1. Mn₂GaB₆ in R3̄m, #166, on the lattice of Al2GaB6: DFT (r2SCAN) (remark: without LO-TO splitting) highest Γ-point phonon frequency 873 cm⁻¹